Calculated properties

With r2SCAN meta-GGA, we obtain for MgMn4S8 (R-3m) (remark: the magnetic order is undecided) a magnetic moment of 0.33 μB per atom. Calculations on YMgS2F (P4/nmm) with r2SCAN meta-GGA yield a magnetic moment of 0.00 μB per atom. With DFT (PBE), we obtain for CuGeTa4Te4 (Ibam) a magnetic moment of 0.00 μB per atom. Calculations on SrCrO2 (Cmcm) with r²SCAN+U+rVV10 yield a magnetic moment of 0.00 μB per atom. With r²SCAN+rVV10, we obtain for orthorhombic K2BeGe3 (Imm2) a magnetic moment of 0.00 μB per atom. Calculations on AuTlP (C2/m) with r²SCAN+rVV10 yield a magnetic moment of 0.00 μB per atom. With r²SCAN+rVV10, we obtain for monoclinic RbY2SbS5 (P21/m) a magnetic moment of 0.00 μB per atom. Calculations on cubic Pb2VCl6 (Fm-3m) with DFT (PBE) yield a magnetic moment of 0.00 μB per atom. Calculations on tetragonal Ac2Ti2As2O3 (I4/mmm) with r2SCAN meta-GGA (remark: the magnetic order is undecided) yield a magnetic moment of 0.16 μB per atom. Calculations on monoclinic Cu3Mg2SbO6 (C2/m) with r2SCAN meta-GGA yield a magnetic moment of 0.00 μB per atom. With r²SCAN+U, we obtain for monoclinic FeAlSb2O8 (P2/m) a magnetic moment of 0.00 μB per atom. Calculations on tetragonal CaPdH2 (P4/mmm) with r²SCANh yield a magnetic moment of 0.00 μB per atom.